CaPtN [No. 123] by GGA-PBEsol → volume per atom 16.2 Å³ per atom
Al3GaSe6 [No. 8] by DFT-LDA → effective mass of electrons 0.35 m_e
MgCd3Te4 [No. 38] by HSE → calculated lowest direct band-gap energy E_dir 1.876 eV
MnFeSe2 [No. 115] by HSE → calculated energy gap 0.00 eV
Ti3In [No. 139], -1% uniaxial strain along [001] by GGA-PBEsol → density of states N(E) averaged over approximately EF ± 0.2 eV 0.964 states/eV per atom, average Fermi velocity 2.355 10⁵ m/s, ΔE vs. the undeformed cell 0.674 meV per atom, longitudinal stress in uniaxial tension (+) or compression (−) -1.276 GPa
LuCoSi [No. 129] by SOGGA → density of states N(E) averaged over approximately EF ± 0.2 eV 0.765 states/eV per atom
SnPb3Se3Te [No. 160] by mBEEF → calculated lowest direct band-gap energy E_dir 1.525 eV
RbCdCl3 (rubidium cadmium chloride) [No. 194], -0.75% biaxial strain in the (10-10) plane by r²SCAN → ΔE vs. the undeformed cell 0.387 meV per atom, average in-plane stress (σxx + σyy)/2 (tensile > 0) -0.288 GPa